When ZrTiSe4 (#11) is calculated with B3LYP, the theoretical band gap is 1.56 eV. When TiNbN2 (#123) is calculated with PBE, the lattice constant a is 3.074 Å, the lattice constant c is 4.322 Å, the density is 6.862 g/cm³, the mean distance to the nearest neighbour is 2.161 Å, the shortest distance from Ti to its first shell of neighbours is 2.161 Å and the longest distance from Ti to its first shell of neighbours is 2.174 Å. When Ge4SSe7 (#6) is calculated with PBEsol+D3(BJ), the density of states within about 0.4 eV of the Fermi level is 0.265 states/eV per atom. When YAlO3 (#74) (+0.75% uniaxial strain along [001]) is calculated with HSE06@PBE, the theoretical smallest direct gap is 6.234 eV. We ran PBE on Pd3Cu3Sn2 (#166) and found that its lattice constant a is 4.479 Å, its lattice constant c is 21.80 Å, its density is 9.828 g/cm³ and its mean distance to the nearest neighbour is 2.658 Å. We ran r2SCAN on Ti2CN (#166) and found that its lattice constant a is 3.022 Å, its lattice constant c is 14.86 Å, its density is 5.160 g/cm³, its mean distance to the nearest neighbour is 2.136 Å, its shortest distance from C to its first shell of neighbours is 2.133 Å and its longest distance from C to its first shell of neighbours is 2.133 Å. When BaSrHf2O6 (#123) (-0.5% uniaxial strain along [001]) is calculated with SCAN, the theoretical band gap is 4.19 eV. When CsCuCl2 (#63) is calculated with r2SCAN, the density is 4.109 g/cm³, the mean distance to the nearest neighbour is 2.571 Å, the lattice constant a is 4.132 Å, the lattice constant b is 18.07 Å, the lattice constant c is 5.789 Å and the mean distance from the Cu site to its 5 nearest neighbours is 2.587 Å.